According to RPBE//r2SCAN+rVV10, the reaction Sr* + F* + SiH4(g) → SrH* + SiH3F(g) at a top Sr atom (originally bonded to 7 F) on SrF2(111) (1.29 nm² cell) (remark: not checked against measurements) has a reaction energy of the ligand's uptake of 1.33 eV.

At the RPBE//r2SCAN+rVV10 level, the reaction La(OCH3)2* + F* + Si(CH3)3(OCH3)(g) → La(OCH3)3* + SiF(CH3)3(g) at a top La atom (originally bonded to 9 F) on LaF<sub>3</sub>(0001) (1.33 nm² slab cell) (remark: not checked against measurements) shows a reaction energy of the ligand's uptake of 0.42 eV.

According to ωB97M-V//r2SCAN+rVV10, the reaction Al(acnac)* + Hacnac(g) → Al(acnac)2* + H* (on O) (acnac = 4-iminopent-2-en-2-olate) at a top Al atom (originally bonded to 3 O) on bare amorphous Al2O3 (1.11 nm² cell) (remark: not checked against measurements; a state may be metastable; crowded by its periodic images; one patch of a glass that a learned potential made) has a reaction energy of the ligand's uptake of -2.22 eV.

According to RPBE//r2SCAN+rVV10, the reaction La(py)* + pyridine(g) → La(py)2* (py = pyridine) at a top La atom (originally bonded to 8 Cl) on LaCl<sub>3</sub>(10-10) (1.96 nm² slab cell) (remark: not checked against measurements; a state may be metastable) has a reaction energy of the ligand's uptake of 0.26 eV.

At the r2SCAN+rVV10 level, the reaction Ga* + F* + HCOOH(g) → Ga(HCOO)* + HF(g) at a top Ga atom (originally bonded to 3 F and 2 O) on fluorinated β-Ga<sub>2</sub>O<sub>3</sub>(010) with 11.6 F/nm² (1.37 nm² slab cell) (remark: not checked against measurements; the surface is metastable, as it has a lower form) shows a reaction energy of the ligand's uptake of -1.06 eV.

At the RPBE//r2SCAN+rVV10 level, the reaction Mg(acac)* + F* + Sn(acac)2(g) → Mg(acac)2* + SnF(acac)(g) at a top Mg atom (originally bonded to 5 F) on MgF<sub>2</sub>(110) (1.58 nm² slab cell) (remark: not checked against measurements; a state may be metastable) shows a reaction energy of the ligand's uptake of 0.77 eV.

According to r2SCAN+rVV10, the reaction Hf(acac)2* + F* + Hacac(g) → Hf(acac)3* + HF(g) at the added Hf atom (originally bonded to 6 F) on HfF<sub>4</sub>(100) plus one HfF<sub>4</sub> unit (1.52 nm² slab cell) (remark: not checked against measurements; a state may be metastable; crowded by its periodic images) has a reaction energy of the ligand's uptake of -0.31 eV.

According to r2SCAN+rVV10, the reaction CaCl* + F* + HCl(g) → CaCl2* + HF(g) at a top Ca atom (originally bonded to 7 F) on CaF2(111) (1.52 nm² cell) (remark: not checked against measurements) has a reaction energy of the ligand's uptake of -0.10 eV.

According to r2SCAN+rVV10, the reaction Ni* + TMEDA(g) → Ni(TMEDA)* (TMEDA = tetramethylethylenediamine) at the added Ni atom (originally bonded to 4 Cl) on NiCl<sub>2</sub>(10-14) plus one NiCl<sub>2</sub> unit (1.44 nm² slab cell) (remark: not checked against measurements) has a reaction energy of the ligand's uptake of -2.49 eV.

At the HSE06-D3(BJ)//r2SCAN+rVV10 level, the reaction In* + F* + HCl(g) → InCl* + HF(g) at a top In atom (originally bonded to 3 O and 3 F) on fluorinated bixbyite In2O3(111), with 3.4 F per nm² (1.78 nm² cell) (remark: not checked against measurements) shows a reaction energy of the ligand's uptake of -0.57 eV.

At the HSE06-D3(BJ)//r2SCAN+rVV10 level, the reaction Sn* + F* + H(Me2amd)(g) → Sn(Me2amd)* + HF(g) (Me2amd = N,N'-dimethylacetamidinate) at a top Sn atom (originally bonded to 6 F) on SnF4(001) (1.65 nm² cell) (remark: not checked against measurements) shows a reaction energy of the ligand's uptake of -0.80 eV.

At the r2SCAN+rVV10 level, the reaction Zr* + PMe3(g) → Zr(PMe3)* at a top Zr atom (originally bonded to 6 F) on β-ZrF<sub>4</sub> (100) surface (1.54 nm² slab cell) (remark: not checked against measurements) shows a reaction energy of the ligand's uptake of -1.68 eV.

According to HSE06-D3(BJ)//r2SCAN+rVV10, the reaction Hf(py)* + pyridine(g) → Hf(py)2* (py = pyridine) at a top Hf atom (originally bonded to 5 F and 1 O) on amorphous HfO2 with 6.7 F per nm² (1.19 nm² cell) (remark: not checked against measurements; a state may be metastable; one patch of a glass that a learned potential made; the surface is metastable, as it has a lower form) has a reaction energy of the ligand's uptake of -1.20 eV.

At the ωB97M-V//r2SCAN+rVV10 level, the reaction HfBr* + F* + SiBr4(g) → HfBr2* + SiFBr3(g) at a top Hf atom (originally bonded to 6 F) on amorphous form of HfF<sub>4</sub> (1.39 nm² slab cell) (remark: not checked against measurements; one site of one small amorphous model) shows a reaction energy of the ligand's uptake of -0.29 eV.

At the rev-vdW-DF2//r2SCAN+rVV10 level, the reaction Zn* + F* + SiCl4(g) → ZnCl* + SiFCl3(g) at the added Zn atom (originally bonded to 5 F) on ZnF<sub>2</sub>(110) plus one ZnF<sub>2</sub> unit (1.65 nm² slab cell) (remark: not checked against measurements) shows a reaction energy of the ligand's uptake of -0.91 eV.

According to rev-vdW-DF2//r2SCAN+rVV10, the reaction AlCl* + F* + SiCl4(g) → AlCl2* + SiFCl3(g) at a top Al atom (originally bonded to 5 F) on α-AlF<sub>3</sub> (11-20) (1.39 nm² slab cell) (remark: not checked against measurements; a state may be metastable) has a reaction energy of the ligand's uptake of 0.29 eV.

According to rev-vdW-DF2//r2SCAN+rVV10, the reaction Mg(CF3COO)* + CF3COOH(g) → Mg(CF3COO)2* + H* (on O) at a top Mg atom (originally bonded to 5 O) on bare MgO(100) (1.41 nm² cell) (remark: not checked against measurements; a state may be metastable) has a reaction energy of the ligand's uptake of -0.85 eV.

According to ωB97M-V//r2SCAN+rVV10, the reaction Zr(C2H5)* + F* + Zn(C2H5)2(g) → Zr(C2H5)2* + ZnF(C2H5)(g) at a top Zr atom (originally bonded to already come out onto the surface, 6.4 Å from its site, and has 6 F) on fluorinated m-ZrO<sub>2</sub>(-111) with 18.0 F/nm² (reconstructed surface, 1.33 nm² cell) (remark: not checked against measurements; includes a rearrangement of the surface; the surface has many rebuilt forms, and lower ones may exist; the surface is metastable, as it has a lower form) has a reaction energy of the ligand's uptake of 1.33 eV.

According to HSE06-D3(BJ)//r2SCAN+rVV10, the reaction In(Me2amd)2* + F* + H(Me2amd)(g) → In(Me2amd)3* + HF(g) (Me2amd = N,N'-dimethylacetamidinate) at a top In atom (originally bonded to 6 F) on InF<sub>3</sub>(01-12) (1.17 nm² slab cell) (remark: not checked against measurements; a state may be metastable; crowded by its periodic images) has a reaction energy of the ligand's uptake of 0.24 eV.

At the rev-vdW-DF2//r2SCAN+rVV10 level, the reaction Zn* + Cl* + H(Me2amd)(g) → Zn(Me2amd)* + HCl(g) (Me2amd = N,N'-dimethylacetamidinate) at a top Zn atom (originally bonded to 4 Cl) on δ-ZnCl2(100) (1.82 nm² cell) (remark: not checked against measurements) shows a reaction energy of the ligand's uptake of 0.27 eV.

According to r2SCAN+rVV10, the reaction RuCl2(PMe3)* + PMe3(g) → RuCl2(PMe3)2* at the added Ru atom (originally bonded to 3 Ru) on (0001) surface of ruthenium with one adatom (1.57 nm² slab cell) (remark: not checked against measurements; a state may be metastable; its electronic state is in doubt) has a reaction energy of the ligand's uptake of -2.01 eV.

According to RPBE//r2SCAN+rVV10, the reaction La(hfac)* + Hhfac(g) → La(hfac)2* + H* (on O) at a top La atom (originally bonded to 6 O) on clean (0001) face of hexagonal-phase La<sub>2</sub>O<sub>3</sub> (1.20 nm² slab cell) (remark: not checked against measurements) has a reaction energy of the ligand's uptake of -0.91 eV.

At the ωB97M-V//r2SCAN+rVV10 level, the reaction Zr* + PMe3(g) → Zr(PMe3)* at a top Zr atom (originally bonded to already come out onto the surface, 6.4 Å from its site, and has 6 F) on fluorinated m-ZrO<sub>2</sub>(-111) with 18.0 F/nm² (reconstructed surface, 1.33 nm² cell) (remark: not checked against measurements; a state may be metastable; the surface has many rebuilt forms, and lower ones may exist; the surface is metastable, as it has a lower form) shows a reaction energy of the ligand's uptake of -1.29 eV.

At the RPBE//r2SCAN+rVV10 level, the reaction Co(acac)* + Hacac(g) → Co(acac)2* + 0.5 H2(g) at the added Co atom (originally bonded to 3 Co) on (0001) surface of cobalt with one adatom (1.31 nm² slab cell) (remark: not checked against measurements; a state may be metastable; crowded by its periodic images) shows a reaction energy of the ligand's uptake of 1.84 eV.

According to rev-vdW-DF2//r2SCAN+rVV10, the reaction Ga* + NH3(g) → Ga(NH3)* at a top Ga atom (originally bonded to 5 F) on GaF3(01-12) at its fivefold site (2.01 nm² cell) (remark: not checked against measurements) has a reaction energy of the ligand's uptake of -2.30 eV.

According to RPBE//r2SCAN+rVV10, the reaction Mn* + pyridine(g) → Mn(py)* (py = pyridine) at a top Mn atom (originally bonded to 5 Cl) on MnCl2(10-14) (1.58 nm² cell) (remark: not checked against measurements) has a reaction energy of the ligand's uptake of -0.55 eV.

According to rev-vdW-DF2//r2SCAN+rVV10, the reaction Ti(CH3COO)* + CH3COOH(g) → Ti(CH3COO)2* + H* (on O) at a top Ti atom (originally bonded to 5 O) on TiO<sub>2</sub> (rutile, P4₂/mnm, clean (110) surface) (1.15 nm² slab cell) (remark: not checked against measurements; a state may be metastable; sensitive to the slab's thickness) has a reaction energy of the ligand's uptake of -0.66 eV.

According to ωB97M-V//r2SCAN+rVV10, the reaction AlI* + F* + HI(g) → AlI2* + HF(g) at a top Al atom (originally bonded to 4 F and 2 O) on amorphous form of AlOF (reconstructed surface, 1.39 nm² cell) (remark: not checked against measurements; a state may be metastable; one site of one small amorphous model) has a reaction energy of the ligand's uptake of 0.69 eV.

According to rev-vdW-DF2//r2SCAN+rVV10, the reaction Y* + H(Me2amd)(g) → Y(Me2amd)* + H* (on O) (Me2amd = N,N'-dimethylacetamidinate) at a top Y atom (originally bonded to 5 O) on clean Y<sub>2</sub>O<sub>3</sub>(111) slab with the bixbyite structure (1.94 nm² slab cell) (remark: not checked against measurements; a state may be metastable) has a reaction energy of the ligand's uptake of -1.82 eV.

According to HSE06-D3(BJ)//r2SCAN+rVV10, the reaction Sc(CH3)2* + F* + Al(CH3)3(g) → Sc(CH3)3* + AlF(CH3)2(g) at a top Sc atom (originally bonded to 6 F) on ScF3(100) at its sixfold site (1.62 nm² cell) (remark: not checked against measurements) has a reaction energy of the ligand's uptake of 0.92 eV.

According to RPBE//r2SCAN+rVV10, the reaction ZnI* + F* + SiI4(g) → ZnI2* + SiFI3(g) at a top Zn atom (originally bonded to 4 F and 1 O) on fluorinated wurtzite ZnO (10-10) surface with an F coverage of 11.9 nm⁻² (1.34 nm² slab cell) (remark: not checked against measurements; a state may be metastable; the surface is metastable, as it has a lower form) has a reaction energy of the ligand's uptake of -0.56 eV.

At the HSE06-D3(BJ)//r2SCAN+rVV10 level, the reaction Hf* + F* + SiBr4(g) → HfBr* + SiFBr3(g) at a top Hf atom (originally bonded to 6 F) on amorphous form of HfOF<sub>2</sub> (1.39 nm² slab cell) (remark: not checked against measurements; one site of one small amorphous model) shows a reaction energy of the ligand's uptake of -0.26 eV.